First-principles data

formula; symmetry; functional; remark; Bi2OS2–Y2OS2 mixing energy (Ibam endmembers as reference) [meV atom⁻¹]
monoclinic Y3BiO2S4; Cm, no. 8; GGA-PBEsol; doubtful: the cell and its end members may not have kept one structure; 6.787